Crystal, System, Method, Remark, Arrhenius activation energy of the reaction from the adsorbed state at 250 °C [eV], "lg(k/s⁻¹) for the reaction starting from the adsorbed state, 250 °C", "Decadic logarithm of the reverse reaction rate constant, k in s⁻¹, at 250 °C"
"methylated a-SiO2 representing SiOCH, with surface densities of 2.8 nm⁻² for Si-CH3 and 1.4 nm⁻² for OH", "reaction O-H* + Mo(C6H6)2 → O-Mo(C6H6)(C6H6·H)*, 10 Pa gas pressure, 1.45 nm² cell", transition-state theory on ωB97M-V//r²SCAN+rVV10, r2SCAN+rVV10 missed its lab check on sticking probabilities; a lower path may exist; one patch of a glass that a learned potential made; the slab may have a lower form, 1.68, -4.1, 0.4